Simulation summary

Calculations on Al on C's site at the stacking fault (4,1) on (0001) in SiC (P63mc) (4H polytype, Zhdanov numbers counted towards the Si face, charge -1) with HSE06 on r2SCAN geometries (VASP) (remark: not checked against measurements; uncertain by about 0.005 eV from the potential step across the fault) yield an energy change on moving the guest from a bulk cubic site on its lower-energy side of the polar fault to the site nearest the fault plane (negative if bound) of -0.057 eV and an energy change on moving the guest from a bulk cubic site on its lower-energy side of the polar fault to the lowest-energy site near the fault (negative if bound) of -0.142 eV.

With r2SCAN (VASP), we obtain for N on Si's site at the intrinsic stacking fault on (111) in Si (Fd-3m) (charge +1) (remark: not checked against measurements) a ΔE_seg (site adjacent to the fault plane, nearest position, negative = segregation favored) of 0.036 eV and a segregation energy at the lowest-energy site near the fault (negative = bound) of 0.002 eV.

With RPBE on rescaled rev-vdW-DF2 geometries, we obtain for H in place of one Si atom in the top plane of the Co/Si-terminated CoSi(100) surface (H sits at the side of the vacancy, whose formation is included) (remark: the same calculation in rev-vdW-DF2 missed its lab check on pure metals; run without spin, though it may be magnetic) an energy of segregation from the corresponding site 4.4 Å deep to this site (negative if favorable) of -0.43 eV.

Calculations on substitutional Fe on the Ru site at the [001](110) unstable stacking fault in ruthenium aluminide (No. 221) with RPBE on r2SCAN geometries (remark: not checked against measurements; the reference site may not be converged; the straight path's top, though a path that relaxes sideways is lower) yield a ΔE_seg (site adjacent to the fault plane, nearest position, negative = segregation favored) of 0.054 eV and a segregation energy at the lowest-energy site near the fault (negative = bound) of -0.031 eV.